Computed values

Q: What does DFT (r2SCAN) give for an O atom (bonded to 3 Ga; to 2 Ga without the defect; 2.72 Å from the defect) at an O vacancy holding one H (charge +1; as H on metal; the missing O was bonded to 1 In and 2 Ga; nearest metals Ga at 1.8 Å, Ga at 2.0 Å, In at 2.5 Å, In at 3.2 Å and Zn at 3.2 Å) in amorphous InGaZnO4 (cooled at 270 K/ps) (remark: such values missed their lab check; a learned potential made the glass; includes a lasting rearrangement of the glass)?
A: The quadrupole coupling C_Q of ¹⁷O is 5.70 MHz and the field-gradient asymmetry η is 0.11.